First-principles data

Experiment gives ZnO (P63mc) a saturation moment per atom of 0.0045 μB (298 K, defect-induced magnetism, 480 nm thick film, maximum versus thickness; bulk is diamagnetic, SQUID magnetometry). At the r²SCAN+rVV10 level, rock-salt ZnO [Fm-3m] shows a magnetization M of 0.0 Bohr magnetons per atom.
According to DFT (PBEsol), monoclinic W11Cr5 [Pm, monoclinic] has a magnetization M of 0.0 Bohr magnetons per atom.